## Rh(acac)(CO)2 adsorbed on Rh(211) precovered with 5.6 CH3 per nm², 1.78 nm² cell, acac: acetylacetonate
rev-vdW-DF2 results
shortest Rh-Rh bond length at the adsorbate/surface interface: 2.67 Å
minimum adsorbate–surface C–Rh distance: 1.97 Å
minimum adsorbate–surface O–Rh distance: 2.01 Å
longest C-C bond length in the adsorbate: 1.51 Å
Rh–O bond length in the adsorbate: 2.20 Å
longest C-O bond length in the adsorbate: 1.32 Å